[PBEsol] Co in P6/mmm, (0001) surface, 11.2 Å film: calculated band-gap energy = 0.00 eV [experiment: bulk Co (P63/mmc): band gap = 0 eV (a metal, no gap)]
[HSE06] Mg2Sc2Pt3 in R-3m, neutral Sc-on-Pt antisite (14-fold site), 49-atom cell, from the pure elements (remark: doubtful: it includes the strain energy of another functional's geometry): defect formation enthalpy ΔH_f = 2.20 eV
[r2SCAN+D3(BJ)] monoclinic Ga₂In₄Se₃Te₃ in Cm: calculated smallest valence-to-conduction band gap at the same k-point = 0.639 eV
[r2SCAN] orthorhombic Ir₃Ni₃Zr₂ in Pmmm, Ni-site Co (Co_Ni) (next to 6 Ir, 2 Ni and 4 Zr), 1 in 12: cell parameter a = 3.869 Å, b = 3.883 Å, cell parameter along the c axis = 7.607 Å, average distance from the impurity site to the 12 nearest atoms = 2.717 Å, volume change per atom = -0.077 %
[HSE06] monoclinic Cd₂Mg₂STe₃ in C2, Te-site Bi (Bi_Te) (site 2 of 2), 1 in 12: calculated maximum bandgap in the neighbourhood of the Fermi energy = 0.780 eV, calculated electronic gap between occupied and empty levels = 0.780 eV, total magnetic moment per cell = 1 Bohr magnetons, maximum atom-resolved spin moment = 0.343 Bohr magnetons
[PET-OMat-S (machine-learned potential)] rhombohedral C₃SiTi₈ in R3̄m, Ti-site Zr (Zr_Ti) (3-fold site), 1 in 16: substitution energy E_sub = -0.38 eV
[r2SCAN+rVV10] cubic H₆Na₂Pd in Fm3̄m, (111) surface, 8.3 Å film: IP = 5.92 eV
[SevenNet-l3i5 (machine-learned potential)] Hf2Zr3Sb3 in P63/mcm, neutral H interstitial, 32-atom cell, from the pure elements: defect formation enthalpy ΔH_f = -0.49 eV
[LDA] triclinic S₃Sb₂ in P1̄: harmonic mean of the directional hole effective masses = 1.605 m₀
[r2SCAN] zircon-type CrEuO₄, (100) surface, 7.3 Å film: specific surface energy = 0.46 J m-2
[HSE06] hexagonal Hf₄N₃Si in P6₃/mmc, neutral vacancy on the Hf sublattice (V_Hf) (6-fold site), 48-atom cell (remark: doubtful): DOS near E_F (about ±0.4 eV) = 0.214 states/eV per atom
[rigid-ion Morse (force field)] Sr4CaO5 in I4/m (remark: without LO-TO splitting): highest phonon wavenumber at q = 0 (without LO–TO splitting) = 436 1/cm
[rMS-RPBEl] monoclinic B₅CSi₄Ti₁₀ in Pm: DOS near E_F (about ±0.4 eV) = 0.456 states/eV per atom
[CHGNet 0.3.0 (machine-learned potential)] orthorhombic CaMgO₁₀V₄ in Amm2: max. Γ phonon freq. (computed cell) = 910.1 1/cm
[MS-PBEl] monoclinic Au₃BaSi in P2₁/m, Si-site Sn (Sn_Si), 1 in 6 (remark: doubtful: it includes the strain energy of another functional's geometry): substitution energy E_sub = 0.02 eV
[SevenNet-l3i5 (machine-learned potential)] orthorhombic CuMgO₂ in Cmme, neutral vacancy on the Cu sublattice (V_Cu), 32-atom cell, from the pure elements: defect formation enthalpy ΔH_f = 0.73 eV
[HSE06] orthorhombic HKSn in Ama2, (100) surface, 7.0 Å film: specific surface energy = 0.27 J m-2
[r2SCAN] tetragonal GeIn₄S₃ in I4/mmm, neutral vacancy on the In sublattice (V_In) (next to 2 Ge and 4 S), 32-atom cell: average outward movement of the atoms coordinating the defect site = 0.063 Å, displacement d_max of the most displaced host atom = 0.190 Å
[PBEsol] orthorhombic Au₃Nb₁₃ in Amm2, neutral antisite Au on the Nb sublattice (Au_Nb) (site 2 of 7), 32-atom cell, Nb-rich: defect formation enthalpy ΔH_f = 0.30 eV
[MACE-MPA-0 (machine-learned potential)] tetragonal Cu₂Ga₄VZr in P4mm: V/N = 15.7 Å^3/atom
[GAM] rhombohedral AlV₃Zr₂ in R3̄m, Al-site Zn (Zn_Al), 1 in 4: substitution energy E_sub = 0.83 eV
[SevenNet-l3i5 (machine-learned potential)] hexagonal Ge₃Hf₃Ti₂ in P6₃/mcm, Ge-site Ga (Ga_Ge), 1 in 12: substitution energy E_sub = 0.59 eV
[r2SCAN] Pd2InGa in P4/mmm, (110) surface, 8.7 Å film: E_vac − E_F = 4.57 eV
[PBEsol] AgCu2PSe4 in I-42m, (100) surface, 11.4 Å film: IP = 5.28 eV
[r2SCAN-L] tetragonal In₃MnPt₁₂ in P4/mmm, In-site Al (Al_In) (site 1 of 2), 1 in 6 (remark: doubtful: it includes the strain energy of another functional's geometry): substitution energy E_sub = -0.94 eV
[LDA] tetragonal NbRu₃Si₂ in P4/mmm, neutral antisite Ru on the Si sublattice (Ru_Si), 24-atom cell (remark: doubtful): DOS near E_F (about ±0.4 eV) = 0.632 states/eV per atom
[r2SCAN] monoclinic MoSe₄Ti in Cm, neutral antisite Se on the Mo sublattice (Se_Mo), 36-atom cell, from the pure elements (remark: doubtful: it includes the strain energy of another functional's geometry): defect formation enthalpy ΔH_f = 3.05 eV
[r2SCAN+SOC] tetragonal CaLa₉Y₂ in P4/mmm, neutral vacancy on the Y sublattice (V_Y), 24-atom cell: DOS near E_F (about ±0.4 eV) = 1.423 states/eV per atom
[r2SCAN] rhombohedral CoMgO₃ in R3̄, (0001) surface, 9.0 Å film: specific surface energy = 0.95 J m-2
[PBEsol] cubic PPdSr in P2₁3 (remark: without LO-TO splitting): highest phonon wavenumber at q = 0 (without LO–TO splitting) = 347 1/cm
[GAM] Ti2TaRu3 in Cmmm, (010) surface, 6.5 Å film: calculated band-gap energy = 0.00 eV
[PBEsol] monoclinic C₅Hf₆O in C2/m, (010) surface, 9.8 Å film: specific surface energy = 4.39 J m-2